First-principles data

amino-functionalized HfO₂(001) (monoclinic phase, μ-NH₂ coverage 3.8/nm², μ-OH coverage 3.8/nm²), reaction MoO2Cl2 → MoO2Cl* + Cl*, supercell area 1.06 nm², p_gas = 10 Pa | transition-state theory on HSE06-D3(BJ)//r2SCAN+rVV10 (remark: r2SCAN+rVV10 missed its lab check on sticking probabilities; a lower path may exist; the slab has a lower form) | log10 of the surface reaction rate constant relative to the adsorbed state, k in s⁻¹, T = 250 °C 5.2